First-principles data

Compound & Symmetry & Case & Method & Remark & Result \\
\hline
LiSrSb & Pnma & carriers: electrons & HSE06 with spin-orbit coupling where it matters & - & m$_e$* 0.41 m_e \\
KY2CCl2 & P63/mmc & - & r²SCAN & - & current spin polarization P (majority minus minority) 0.00 %; lowest intraband plasma frequency over all polarization directions 0.80 eV; maximum plasma frequency over all directions 3.45 eV; resistivity × mean free path (ρλ) 30.6 10⁻¹⁶ Ω m²; ρ$_{0λ}$ along the optimal transport axis 21.2 10⁻¹⁶ Ω m²; ρλ along the worst axis 286.0 10⁻¹⁶ Ω m² \\
Na3IrB & P4/nmm & - & r2SCAN, for the best-conducting or the mean polarisation & above a zero of ε1 at 3.34 eV that is too damped to count & lowest plasmon energy for the most conductive or the average polarisation 8.67 eV \\
Ba$_6$IrAu & R3 & - & r²SCAN & - & incompressibility 11 GPa \\